Calculated properties

Crystal & System & Theory & Remark & Electronic reaction energy [eV] & Reaction free energy with each gas at 1 bar (200 °C) [eV] & Reaction free energy with each gas at 1 bar (300 °C) [eV] & Reaction free energy with each gas at 1 bar (400 °C) [eV] \\
\hline
the reaction 3 HfBr4(g) + 9/2 N2H4(g) → Hf3N4(s) + 3/2 N2(g) + 12 HBr(g) + 2 NH3(g) & - & RPBE//rev-vdW-DF2 & this method missed its lab check, putting depositions too far uphill & 3.98 & -2.27 & -3.23 & -4.19 \\
reaction Co(CH2CHCH2)(CO)3(g) + 1/2 H2(g) → Co(s) + CH3CHCH2(g) + 3 CO(g) & - & optB88-vdW//rev-vdW-DF2 & this method missed its lab check, putting depositions too far uphill & 1.96 & 0.05 & -0.33 & -0.70 \\
the reaction Ti(C6H6)2(g) + 4 SiH2I2(g) → TiSi2(s) + 2 C6H6(g) + 2 SiI4(g) + 4 H2(g) & - & r2SCAN+rVV10//rev-vdW-DF2 & this method missed its lab check, putting depositions too far uphill & -1.70 & -3.05 & -3.31 & -3.58 \\
reaction Ni(CO)4(g) + Al(CH3)3(g) → NiAl(s) + 3/2 C2H6(g) + 4 CO(g) & - & rev-vdW-DF2 & this method missed its lab check, putting depositions too far uphill & 0.59 & -1.39 & -1.79 & -2.18 \\
the reaction Ni(iPr-dad)2(g) + 24 H2O(g) → Ni(s) + 12 CO2(g) + 4 HCN(g) + 38 H2(g) & iPr-dad: 1,4-diisopropyl-1,4-diazabutadiene & r2SCAN+rVV10//rev-vdW-DF2 & this method missed its lab check, putting depositions too far uphill & 24.36 & 0.52 & -2.93 & -6.48 \\
reaction Ir(C2H4)2(acac)(g) + 7 NH3(g) → Ir(s) + 7 HCN(g) + 2 CO(g) + 29/2 H2(g) & acac: acetylacetonate & RPBE//rev-vdW-DF2 & this method missed its lab check, putting depositions too far uphill & 16.17 & 2.88 & 0.81 & -1.29 \\
reaction WO2Cl2(g) + 1/2 CH3OH(g) → W(s) + 1/2 CO(g) + O2(g) + 2 HCl(g) & - & r2SCAN+rVV10//rev-vdW-DF2 & this method missed its lab check, putting depositions too far uphill & 6.42 & 4.96 & 4.70 & 4.44 \\
the reaction 2 MoOCl4(g) + 9/2 H2(g) + NH3(g) → Mo2N(s) + 8 HCl(g) + 2 H2O(g) & - & r2SCAN+rVV10//rev-vdW-DF2 & this method missed its lab check, putting depositions too far uphill & 1.26 & -0.52 & -0.91 & -1.28 \\
reaction 13/6 [AlCl3]2(g) + ZrI4(g) + 13/2 H2(g) → ZrAl3(s) + 4/3 AlI3(g) + 13 HCl(g) & - & rev-vdW-DF2 & this method missed its lab check, putting depositions too far uphill & 15.22 & 11.84 & 11.15 & 10.48 \\
reaction Ru(CH2CHCHCH2)(PhEt)(g) + 4 CH3CH2OH(g) → Ru(s) + 4 CH3CHO(g) + 6 C2H4(g) & PhEt: ethylbenzene & optB88-vdW//rev-vdW-DF2 & this method missed its lab check, putting depositions too far uphill & 4.22 & -0.59 & -1.45 & -2.31 \\
reaction 1/2 [Al(N(CH3)2)3]2(g) + 1/4 [CuCl]4(g) → Cu(s) + Al(N(CH3)2)2Cl(g) + CH3NCH2(g) + 1/2 H2(g) & - & optB88-vdW//rev-vdW-DF2 & this method missed its lab check, putting depositions too far uphill & 1.23 & -0.35 & -0.64 & -0.93 \\
overall reaction Mo(C6H6)2(g) + 15 O2(g) → Mo(s) + 12 CO2(g) + 6 H2O(g) & - & rev-vdW-DF2 & this method missed its lab check, putting depositions too far uphill & -63.16 & -63.91 & -64.16 & -64.43 \\